Simulation summary

When AlN(101̄0) covered by TeO₂(101) is calculated with r2SCAN+rVV10, the ideal work of separation is 1.80 J/m^2, the shortest nearest-neighbour distance across the interface is 1.81 angstrom and the interface dipole (ID) is -0.804 eV.
We ran r2SCAN+rVV10 on tetragonal ZrO₂(100) covered by Dy₂O₃(110) and found that its ideal work of separation is 3.14 J/m^2, its shortest nearest-neighbour distance across the interface is 2.09 angstrom and its interface dipole (ID) is -1.14 eV.
When YScO₃(001) with a perovskite CaSnO₃(100) overlayer, lattice match 4 is calculated with r2SCAN+rVV10 with HSE06 band edges, the valence band lineup (film measured from the substrate) is -1.12 eV and the conduction band lineup (film measured from the substrate) is -3.21 eV.
When TlSrInO₄ (space group No. 11) is calculated with DFT-HSE06, the calculated minimum vertical gap between the valence and conduction bands is 2.13 eV.
We ran r2SCAN+rVV10 on MgO(100) covered by Ti₃AlC(100) and found that its shortest nearest-neighbour distance across the interface is 2.19 angstrom and its interface dipole (ID) is 2.55 eV.
When cubic C(111) with a MoSe₂(0001) overlayer is calculated with r2SCAN+rVV10 with HSE06 band edges, the valence band lineup (film measured from the substrate) is 1.07 eV and the conduction band lineup (film measured from the substrate) is -2.83 eV.
When a film of Pt on Ga₂AsSb(001) is calculated with r2SCAN with HSE06 band edges (remark: this method failed a lab check: a barrier's change between two contacts on one III–V crystal; this method failed a lab check: a barrier's change between two nitrides or other such compounds on Si or Ge), the n-type barrier height is 0.255 eV and the p-type barrier height is 0.157 eV.
When hexagonal MoTe₂(0001) with a hexagonal CuI(101̄0) overlayer is calculated with r2SCAN+rVV10 with HSE06 band edges, the valence band lineup (film measured from the substrate) is -0.139 eV and the conduction band lineup (film measured from the substrate) is 1.25 eV.
We ran r2SCAN with hybrid band edges on the a-Si₀.₇Al₀.₃O₁.₈₅/GaN insulator-semiconductor interface (remark: a learned potential made the glass; this method failed a lab check: barrier for electrons) and found that its conduction-edge offset (insulator relative to the semiconductor) is 4.00 eV.
When Ti₁₅C₈ (space group No. 8) is calculated with DFT-r2SCAN, the elastic shear modulus is 94 GPa and the elastic modulus (E) is 236 GPa.
We ran r2SCAN+rVV10 on AlAs(110) covered by CaF₂(110) and found that its ideal work of separation is 1.21 J/m^2, its shortest nearest-neighbour distance across the interface is 1.80 angstrom and its interface dipole (ID) is -2.63 eV.
We ran r2SCAN+rVV10 on Fm-3m TaC(100) on R-3c Ni3C(10-14) and found that its ideal work of separation is 3.53 J/m^2, its shortest nearest-neighbour distance across the interface is 1.85 angstrom and its ΔΦ (film relative to the substrate) is -0.715 eV.